Computed values

When a Zn atom (bonded to 4 O at 1.92 to 2.19 Å; 3.3 Å from the defect's centre; 6.2 Å into the amorphous InGaZnO4 from the interface) at an O vacancy with added 2 H (charge +4; 6.0 Å into the amorphous InGaZnO4 from the interface) in a stack of amorphous SiO2 on amorphous InGaZnO4 is calculated with HSE06 (remark: one small model of the interface; includes a wider rearrangement of the stack; an unsure alignment; the passivant doesn't stay bonded at the defect), the q_Zn (IAO, ground state) is 1.51 e.